Computed values

## Bi2Ba4S in I4/mmm, tetragonal
MACE-MPA-0+D3(BJ) (machine-learned potential) results
remark: without LO-TO splitting
highest-frequency Γ mode without LO–TO splitting: 256 1/cm

## BiLuH2O2S2 in Pm, monoclinic
MACE-MPA-0 (machine-learned potential) results
remark: without LO-TO splitting
highest-frequency Γ mode without LO–TO splitting: 3669 1/cm

## ZnHg5S2Te4 in Cm, monoclinic
Stillinger-Weber (force field) results
remark: without LO-TO splitting
highest-frequency Γ mode without LO–TO splitting: 390 1/cm

## PdCo3Fe4B4 in Amm2, orthorhombic
PET-OMat-S (machine-learned potential) results
remark: without LO-TO splitting
highest-frequency Γ mode without LO–TO splitting: 529 1/cm